According to r²SCAN + T-matrix and Boltzmann transport, Cd on the Ga site in zinc-blende GaAs (charge -1, no free-carrier scattering) (remark: this method missed its lab check on dopants that give free carriers; the defect's scattering is probably a little low) has a lattice contribution to the thermal conductivity at 300 K with 1 × 10¹⁷ defects per cm³ of 42.5 W m⁻¹ K⁻¹, a 300 K lattice thermal conductivity at a defect density of 1E18 cm-3 of 41.9 W m⁻¹ K⁻¹, a lattice thermal conductivity κl (300 K, 1e19 defects/cm³) of 38.2 W m⁻¹ K⁻¹, a kph (300 K, defect conc. 1e20 cm⁻³) of 26.9 W m⁻¹ K⁻¹ and a kL (300 K, defect conc. 1e21 cm⁻³) of 13.7 W m⁻¹ K⁻¹. At the r²SCAN + T-matrix and Boltzmann transport level, Ca on the Si site in zinc-blende GeSi in F-43m (ordered model, charge -2, Ca relaxed off the site, no free-carrier scattering) (remark: this method missed its lab check on dopants that give free carriers; rough, as it's largely extrapolated to long waves; the real, disordered material conducts heat much less well) shows a kL (300 K, defect conc. 1e21 cm⁻³) of 10.7 W m⁻¹ K⁻¹. According to r²SCAN + T-matrix and Boltzmann transport, Sr on the Al site in wurtzite AlN in P63mc (charge -1, no free-carrier scattering, 1e20 defects/cm³) (remark: this method missed its lab check on dopants that give free carriers; the defect's scattering is probably a little low) has an in-plane (⊥ c) lattice thermal conductivity at 300 K of 115 W m⁻¹ K⁻¹ and a c-axis lattice thermal conductivity κL at 300 K of 115 W m⁻¹ K⁻¹. At the HSE06 (partly with r²SCAN force constants) + T-matrix and Boltzmann transport level, P on O's site in alpha-Ga2O3 in R-3c (charge -1, no free-carrier scattering, 1e20 defects/cm³, averaged over directions) (remark: the same calculation in r2SCAN missed its lab check on dopants that give free carriers; the defect's scattering is probably a little low) shows a κ_lat at 300 K with the defect modeled as a pure force-constant perturbation of 11.4 W m⁻¹ K⁻¹. According to r²SCAN + T-matrix and Boltzmann transport, Cl on the C site in 3C-SiC (charge +1, no free-carrier scattering, 1e20 defects/cm³) (remark: this method missed its lab check on dopants that give free carriers; the defect's scattering is probably a little low; may not be converged in the phonon mesh) has a lattice thermal conductivity at 300 K with a boundary scattering length of 20 nm of 28.9 W m⁻¹ K⁻¹, a lattice thermal conductivity at 300 K with a boundary scattering length of 100 nm of 61.0 W m⁻¹ K⁻¹ and a lattice thermal conductivity at 300 K with a boundary scattering length of 1000 nm of 103 W m⁻¹ K⁻¹. At the r²SCAN + T-matrix and Boltzmann transport level, Rh on In's site in bixbyite In2O3 in Ia-3 (S6-symmetric In site, neutral, 1e20 defects/cm³) (remark: this method missed its lab check) shows a κ_lat at 300 K with the defects modeled as pure mass disorder of 13.4 W m⁻¹ K⁻¹ and a κ_lat at 300 K with the defect modeled as a pure force-constant perturbation of 13.0 W m⁻¹ K⁻¹. According to r²SCAN + T-matrix and Boltzmann transport, the O vacancy in rhombohedral ZnInGaO4 in R3m (ordered model, (1 Ga + 3 In)-coordinated O site, charge +2, no free-carrier scattering, averaged over directions) (remark: this method missed its lab check on dopants that give free carriers; the defect's scattering is probably a little low; the real, disordered material conducts heat much less well; a lower structure may have been missed; this charge state may not be the stable one) has a lattice contribution to the thermal conductivity at 300 K with 1 × 10¹⁷ defects per cm³ of 24.8 W m⁻¹ K⁻¹, a 300 K lattice thermal conductivity at a defect density of 1E18 cm-3 of 24.7 W m⁻¹ K⁻¹, a lattice thermal conductivity κl (300 K, 1e19 defects/cm³) of 24.1 W m⁻¹ K⁻¹, a kph (300 K, defect conc. 1e20 cm⁻³) of 20.7 W m⁻¹ K⁻¹ and a kL (300 K, defect conc. 1e21 cm⁻³) of 12.8 W m⁻¹ K⁻¹. At the r²SCAN + T-matrix and Boltzmann transport level, Ir on Si's site in diamond cubic Si in Fd-3m (neutral, 1 unpaired electron) (remark: this method missed its lab check; leaves out scattering by the defect's spin or reorientation; rough, as it's largely extrapolated to long waves; rough, as its electronic state depends on the k-points) shows a kL (300 K, defect conc. 1e21 cm⁻³) of 12.6 W m⁻¹ K⁻¹.